{"compound": "CaCu6As2", "space_group": "P4/mmm, #123", "method": "LDA (VWN)", "density of electronic states g(E) within roughly 0.2 eV on either side of the Fermi level [states/eV per atom]": 0.333}
{"compound": "LaRhNiSnSb", "space_group": "P4/nmm, #129", "method": "r2SCAN meta-GGA", "density of electronic states g(E) within roughly 0.2 eV on either side of the Fermi level [states/eV per atom]": 0.621}
{"compound": "CuNi", "space_group": "Pmma, #51", "system": "cell parameters taken from CuPt", "method": "r2SCAN meta-GGA", "density of electronic states g(E) within roughly 0.2 eV on either side of the Fermi level [states/eV per atom]": 0.953, "⟨v_F⟩ [10⁵ m/s]": 2.956, "spin polarization ratio near the Fermi energy [%]": -64.59, "Hill shear modulus [GPa]": 31.99, "aggregate Young's modulus Y (VRH) [GPa]": 79.35, "maximum site-projected spin moment [μB]": 0.662, "expt.": "Cu0.5Ni0.5 (alloy, Fm-3m): Young's modulus = 200 GPa (film, homogeneous annealed foil, (111) texture, in-plane, microtensile test)"}
{"compound": "Fe2Sb3", "space_group": "R-3c, #167", "method": "v2-sregTM", "density of electronic states g(E) within roughly 0.2 eV on either side of the Fermi level [states/eV per atom]": 0.629, "spin polarization ratio near the Fermi energy [%]": -2.46, "maximum site-projected spin moment [μB]": 0.881}